Computed values

crystal	symmetry	method	result
Au1 Lu4 Na3 O8	R-3m	r2SCAN	theoretical density 8.31 g cm⁻³; formation energy with respect to competing phases 25 meV per atom; atomization energy per atom 5.81 eV/atom
Mg2 O4 Tc1	Imma	r2SCAN	atomic volume 11.1 Å3/atom
Ca1 N2 Ti1	R-3m	r2SCAN	ΔHf -1.60 eV/atom
Fe4 Li3 Mn1 O8	P-42m	r2SCAN	net spin moment 0.03 μB per atom